| Compound | Space group | System | Theory | Remark | Result | measured |
|---|---|---|---|---|---|---|
| YScN2 | P4/nmm | (100) face, 10.1-Å-thick slab | GGA-PBE | - | surface energy per unit area 2.10 J/m2 | - |
| trigonal Se | P3_221 | - | HSE06@PBE | - | calculated widest DOS gap near the Fermi level E_F 1.038 eV; calculated E_gap (HOMO-LUMO) 1.038 eV | band gap 1.8 eV (0 K) |
| Ti2CN | R-3m | neutral vacancy on the Ti sublattice, 28-site supercell, all Δμ = 0 relative to the elemental phases | PET-MAD-S 1.6 (machine-learned potential) | - | ΔE_f 6.30 eV | - |
| CuInS2 | P6_3/mmc | (11-20) face, 5.9-Å-thick slab | CHGNet 0.3.0+D3(BJ) (machine-learned potential) | - | surface energy per unit area 0.36 J/m2 | - |
| PdAuSn2 | P-3m1 | (10-10) face, 7.3-Å-thick slab | GGA-PBE | - | mean NN distance 2.728 Å; distance between the top and bottom atomic planes of the slab 5.642 Å; shortest interatomic distance 2.711 Å | - |
| TaNbP4 | Cm | (010) face, 4.9-Å-thick slab | GGA-PBEsol | - | mean NN distance 2.380 Å; distance between the top and bottom atomic planes of the slab 3.286 Å; shortest interatomic distance 2.163 Å | - |
| VO2 | - | (100) film, about 11 Å thick | GGA-PBEsol | - | workfunction 5.72 eV | - |
| MgZnSiO4 | Imma | - | GGA-PBEsol | - | a 5.704 Å; lattice parameter b 5.785 Å; c lattice constant 8.111 Å | - |
| Ru4IrCu3Al6 | Amm2 | Ga substituting for Al (site 3 of 6), 8.33% Ga | r2SCAN meta-GGA | - | a 3.016 Å; lattice parameter b 4.127 Å; c lattice constant 29.58 Å; mean dopant–neighbour distance over the 14 closest atoms 2.759 Å; relative variation of the volume per atom 0.153 % | - |
| Cd3GeS4 | R3m | - | GGA-PBE | doubtful | DOS near E_F (about ±0.4 eV) 0.085 states/eV per atom | - |
| RuIr5 | C2/m | (100) face, 8.8-Å-thick slab | r2SCAN meta-GGA | - | DOS near E_F (about ±0.2 eV) 0.819 states/eV per atom | - |
| Ca2SnGe | Amm2 | - | GGA-PBEsol | - | volume 26.8 Å³/atom | - |
| V | Im-3m | (110) face, 12.7-Å-thick slab | r2SCAN meta-GGA | - | DOS near E_F (about ±0.2 eV) 1.599 states/eV per atom | - |
| VW2NbS8 | Pmm2 | neutral vacancy on the S sublattice (site 3 of 4), 24-site supercell, all Δμ = 0 relative to the elemental phases | PBE+D3(BJ) | - | ΔE_f 3.65 eV | - |
| luzonite-type InGa3N4 | - | substitutional Zn on the In site, on 1 of 4 sublattice sites | GGA-PBE | - | energy of substitution 0.84 eV | - |
| Sn2Si3CGe4 | Cm | (010) face, 7.8-Å-thick slab | r2SCAN+D3(BJ) | doubtful: it includes the strain energy of another functional's geometry | surface energy per unit area 0.92 J/m2 | - |
| Ag2Cd | Immm | (001) face, 13.5-Å-thick slab | GGA-PBE | - | DOS near E_F (about ±0.2 eV) 0.307 states/eV per atom | - |
| W3Ge2Si4 | C2/m | (010) surface, 4.6 Å film | GGA-PBE | - | DOS near E_F (about ±0.2 eV) 0.572 states/eV per atom | - |
| NbW2S4Se2 | Cm | ultrathin sheet, 1L | r2SCAN+rVV10 | - | DOS near E_F (about ±0.2 eV) 0.371 states/eV per atom | - |
| NbMoS2Se2 | P3m1 | neutral antisite S on the Mo sublattice, supercell of 24 atoms | r2SCAN+D3(BJ) | - | average nearest-neighbor outward relaxation at the defect site 0.091 Å; max. displacement of host atoms 0.124 Å | - |
| Al | Fm-3m | In substituting for Al, 12.5% In | GGA-PBEsol | - | DOS near E_F (about ±0.4 eV) 0.412 states/eV per atom | - |
| rhombohedral Sb | R-3m | (11-20) surface, 8.8 Å film | PW91 | - | workfunction 4.28 eV | Sb (R-3m): work function 4.7 eV |
| KInBr2 | P-3m1 | neutral Br self-interstitial, 36-site supercell, all Δμ = 0 relative to the elemental phases | GGA-PBE | - | ΔE_f 0.40 eV | - |
| CdCl2 | R-3m | sheet, 1 layer | DFT-LDA | - | cleaving energy 0.11 J/m2 | - |